First-principles data

formula & space group & system & method & remark & result \\
\hline
Ca3Ga4Si2 & - & (110) film, about 8 Å thick (on the ordered crystal's own axes), with Sr for the outermost Ca & DFT (PBEsol) & - & density of states within about 0.2 eV of the Fermi level 0.542 states/eV per atom \\
Co2PtSi2 & - & film with its surfaces parallel to the (100) planes, thickness t ≈ 13 Å (ordered-cell indices), Ru substitution at the outermost Co sites & HISS & - & density of states within about 0.2 eV of the Fermi level 0.411 states/eV per atom \\
(010) orthorhombic TaMn2Co3 surface & Cmmm & 18.5 Å thick film & DFT (PBEsol) & - & density of states within about 0.2 eV of the Fermi level 0.609 states/eV per atom; spin polarisation near the Fermi level 23.31 %; largest spin moment on one atom 3.474 μB \\
(11-20) rhombohedral TiTaZnC surface & R3m & 6.1 Å thick film & DFT (PBEsol) & - & density of states within about 0.2 eV of the Fermi level 0.810 states/eV per atom \\
orthorhombic YPtAg & Cmcm & - & rev-vdW-DF2 & - & density of states within about 0.2 eV of the Fermi level 0.432 states/eV per atom \\
tetragonal Ag3Cu7 & P4mm & - & HSE06 hybrid DFT & - & density of states within about 0.2 eV of the Fermi level 0.239 states/eV per atom \\
(110) tetragonal SrY4In5 surface & P4/mmm & 5.3 Å thick film & r2SCAN meta-GGA & doubtful & density of states within about 0.2 eV of the Fermi level 0.718 states/eV per atom \\
(110) tetragonal Y5Cu4Al surface & P4/mmm & 4.9 Å thick film & HSE06 hybrid DFT & - & density of states within about 0.2 eV of the Fermi level 0.902 states/eV per atom \\
rhombohedral Ag6Cu & R-3 & - & DFT (PBEsol) & - & density of states within about 0.2 eV of the Fermi level 0.265 states/eV per atom; shear modulus (Hill average) 30.62 GPa; Young's modulus (Hill average) 84.85 GPa; elastic constant C11 178.0 GPa; elastic constant C12 101.8 GPa; elastic constant C13 89.47 GPa \\
MgPtNiAl & F-43m & (110) surface, 17.0 Å film & r2SCAN-L & - & density of states within about 0.2 eV of the Fermi level 0.513 states/eV per atom \\
Au3Ag8 & - & film with its surfaces parallel to the (100) planes, slab thickness ca. 9 Å, Miller indices {510} in the underlying cubic lattice, Pd substitution at the outermost Ag positions & OFR2 & - & density of states within about 0.2 eV of the Fermi level 0.304 states/eV per atom \\
CuIn3 & P21/m & (010) surface, 11.8 Å film & BEEF-vdW & - & density of states within about 0.2 eV of the Fermi level 0.440 states/eV per atom \\